Calculated properties

According to r2SCAN, rhombohedral AgTi<sub>3</sub>S<sub>6</sub> in R-3, #148 has an unscreened plasma frequency of 2.24 eV, a √⟨v_F²⟩ of 3.05 ×10⁵ m/s, a bulk resistivity × electron mean free path of 31.5 ×10⁻¹⁶ Ω m², an ω<sub>p</sub>,min of 1.18 eV, a maximum plasma frequency of 2.62 eV and a product of bulk resistivity and mean free path (ρ<sub>0λ</sub>) along the optimal axis of 23.3 ×10⁻¹⁶ Ω m².
According to r2SCAN, hexagonal ScRuAs in P-62m, #189 has a C11 of 297 GPa, a C12 of 109 GPa, a C13 of 104 GPa, a C33 of 280 GPa and a C44 of 84.2 GPa.
At the HSE06 level, trigonal Rb<sub>3</sub>AgMg<sub>2</sub>Cl<sub>8</sub> in P-3m1, #164 shows a calculated smallest valence-to-conduction band separation at the same k-point of 5.09 eV and a bandgap calculated with spin–orbit coupling (SOC) of 5.06 eV.
At the r2SCAN+rVV10 level, RbLaSnS4 in P21/m shows a principal EFG component V<sub>zz</sub> at the Rb site of 1.83 ×10²¹ V/m², a Rb quadrupolar asymmetry parameter η<sub>Q</sub> of 0.50, a size of the Rb NMR quadrupolar coupling C<sub>Q</sub> of 5.90 MHz, a highest NQR transition frequency for Rb of 3.07 MHz, a principal EFG component V<sub>zz</sub> at the La site of 10.4 ×10²¹ V/m² and a La quadrupolar asymmetry parameter η<sub>Q</sub> of 0.96.
According to r2SCAN, rhombohedral CaPd<sub>4</sub>Zn<sub>2</sub>Al in R-3m, #166 has an optical absorption per unit volume of a small spherical particle in water between 400 and 700 nm of 31 μm²/μm³ and an optical absorption per unit volume of a small spherical particle in water between 700 and 1350 nm of 4.7 μm²/μm³.
According to r2SCAN, orthorhombic Ba<sub>3</sub>Ag<sub>11</sub> in Immm, #71 has an unscreened plasma frequency of 4.01 eV, a √⟨v_F²⟩ of 6.96 ×10⁵ m/s, a bulk resistivity × electron mean free path of 22.2 ×10⁻¹⁶ Ω m², an ω<sub>p</sub>,min of 3.51 eV, a maximum plasma frequency of 4.67 eV and a product of bulk resistivity and mean free path (ρ<sub>0λ</sub>) along the optimal axis of 17.1 ×10⁻¹⁶ Ω m².
At the r2SCAN level, tetragonal Sr<sub>2</sub>AgGa<sub>3</sub>Ge<sub>4</sub> in P-4m2, #115 shows a real part ε<sub>1</sub> of the complex permittivity for 633 nm light of 5.3 and an ε″(633 nm) of 22.
At the r2SCAN level, orthorhombic LiY<sub>2</sub>MnS<sub>5</sub> in Cmc2<sub>1</sub>, #36 shows a magnetic ordering temperature in the mean-field approximation of 299 K, a T<sub>CW</sub> of -209 K, a bandwidth of the spin-wave dispersion of 44 meV and a fastest spin-wave speed of 23 km s⁻¹.
At the r2SCAN level, orthorhombic SrAuZn<sub>2</sub>Sn in Imm2, #44 shows a gold 5d occupation number per atom of 9.7, a band center ε_5d − E<sub>F</sub> of occupied Au states of -4.87 eV, a zinc 3d occupation number per atom of 10, a band center ε_3d − E<sub>F</sub> of occupied Zn states of -7.47 eV, a tin 5s occupation number per atom of 1.7 and a band center ε_5s − E<sub>F</sub> of occupied Sn states of -7.47 eV.
According to r2SCAN, rhombohedral Na<sub>3</sub>PtRh<sub>3</sub>O<sub>8</sub> in R-3m, #166 has a mean Bader basin volume V<sub>Bader</sub> of Na of 7.8 Å^3, a mean Bader basin volume V<sub>Bader</sub> of Pt of 12.9 Å^3, a mean Bader basin volume V<sub>Bader</sub> of Rh of 12.6 Å^3 and a mean Bader basin volume V<sub>Bader</sub> of O of 12.3 Å^3.
At the r2SCAN+rVV10 level, BaAlBi2 in P4/nmm shows a lightness (L*) of 68, a redness (a*) of -3, a CIELAB yellow-blue coordinate b* of -3 and a CIELAB chroma C* of 4.
At the r2SCAN level, orthorhombic Sr<sub>2</sub>Ni<sub>2</sub>GeN in Immm, #71 (remark: metallic, and in good metals electrons carry most of the heat) shows a K/μ of 2.01, a longitudinal sound velocity of 4.88 km s⁻¹, a transverse wave speed c<sub>T</sub> of 2.67 km s⁻¹, a mean sound speed of 2.97 km s⁻¹, a Debye characteristic temperature of 331 K and a κ<sub>min</sub> of 0.79 W m-1 K-1.
According to r2SCAN+rVV10 shifted to the HSE06 gap, trigonal KTmCdBr<sub>6</sub> in P-31c, #163 has an index of refraction at 589 nm for light polarized perpendicular to the c-axis of 1.86 and a refractive index along the c axis at 589 nm of 1.83.
At the r2SCAN+rVV10 level, InTe5 in Cm shows a D(E<sub>F</sub>) with spin-orbit interaction of 0.60 per eV per atom.
At the r2SCAN level, monoclinic Am<sub>2</sub>O<sub>2</sub>Br in C2/m, #12 shows a K<sub>0</sub> of 57 GPa.
At the r2SCAN level, orthorhombic Zr<sub>3</sub>O<sub>3</sub>N<sub>2</sub> in Cmc2<sub>1</sub>, #36 shows a K<sub>0</sub> of 183 GPa.
At the r2SCAN level, hexagonal CaPt<sub>3</sub>Sn<sub>2</sub> in P6/mmm, #191 shows an optical reflectivity R at 450 nm of 48 %, an optical reflectivity R at 550 nm of 51 %, an optical reflectivity R at 633 nm of 61 % and an optical reflectivity R at 650 nm of 60 %.
According to r2SCAN+rVV10, the 119Sn Mössbauer spectrum of MgSn4Te5 in R-3m has a mean IS (vs. CaSnO<sub>3</sub> or SnO<sub>2</sub>) of 3.56 mm/s.
At the r2SCAN level, tetragonal Ti<sub>2</sub>Au<sub>6</sub>Al in P4<sub>2</sub>/mnm, #136 shows an average interband ε₂ between 800 and 2500 nm of 37.
At the r2SCAN level, tetragonal Ca<sub>2</sub>PdPt<sub>4</sub>Sb<sub>3</sub> in P-4m2, #115 shows an imaginary dielectric function ε<sub>2</sub> (interband only) at 3 eV of 8.5 and an imaginary dielectric function ε<sub>2</sub> (interband only) at 5 eV of 6.6.
At the r2SCAN level, tetragonal Ca<sub>2</sub>ScRh<sub>7</sub>P<sub>3</sub> in I-4m2, #119 shows a scandium 3d occupation number per atom of 1.8, a band center ε_3d − E<sub>F</sub> of occupied Sc states of -2.33 eV, a rhodium 4d occupation number per atom of 8.4, a band center ε_4d − E<sub>F</sub> of occupied Rh states of -2.55 eV, a phosphorus 3p occupation number per atom of 3.6 and a band center ε_3p − E<sub>F</sub> of occupied P states of -4.61 eV.
At the r2SCAN level, cubic ScCoNiAl in F-43m, #216 shows a C11 of 228 GPa, a C12 of 87.2 GPa and a C44 of 93.0 GPa.
At the r2SCAN level, Ag4 La1 Mg2 Sc1 in #166 shows a 5d-projected local density of states at the Fermi level per eV per lanthanum atom of 1.73, a 4f-projected local density of states at the Fermi level per eV per lanthanum atom of 0.12, a 3d-projected local density of states at the Fermi level per eV per scandium atom of 1.71 and a 4d-projected local density of states at the Fermi level per eV per silver atom of 0.054.
According to HSE06, monoclinic Cs<sub>4</sub>SnO<sub>4</sub> in P2<sub>1</sub>/c, #14 has a calculated bandgap energy of 4.11 eV.